{"formula": "monoclinic Ba7B16O31", "sg": "C2", "xc": "r2SCAN, of the electrons alone, at long wavelengths", "optical refractive index": 1.624, "birefringence": 0.142}
{"formula": "rhombohedral Sr2BiScO6", "sg": "R-3", "xc": "r2SCAN, of the electrons alone, at long wavelengths", "optical refractive index": 2.100, "birefringence": 0.023}
{"formula": "ZnSnS2", "sg": "Pnma", "xc": "r2SCAN, of the electrons alone, at long wavelengths", "optical refractive index": 2.782, "birefringence": 0.074}
{"formula": "RbNaMg2F6", "sg": "Cmcm", "xc": "r2SCAN, of the electrons alone, at long wavelengths", "optical refractive index": 1.419, "birefringence": 0.002}